According to HISS, Nb on Mg's site in MgO in Fm-3m (net spin 1 μB at charge +2 and 2 μB at charge +1) (remark: this method missed its lab check) has a transition level above valence band (+2/+1) of 4.15 eV and a transition level below conduction band (+2/+1) of 3.66 eV.